Computed values

Compound & Space group & Case & Method & Remark & Result \\
\hline
Mg2Ir2Si & P4/mbm & - & GGA-PBEsol & - & incompressibility 146 GPa \\
Zn3V2O8 & Cmce & - & SCAN+rVV10 & doubtful: it includes the strain energy of another functional's geometry & formation energy from the elements -2.22 eV atom⁻¹ \\
Y4N2STe2 & C2/m & neutral Te vacancy, 27-atom cell, from the pure elements & r²SCAN & - & formation energy 3.67 eV \\
Sr3TiFe2O9 & P-3m1 & Ru atom occupying a Fe lattice site, sublattice concentration 1/6 & r²SCAN & doubtful & substitution energy E_sub 0.58 eV \\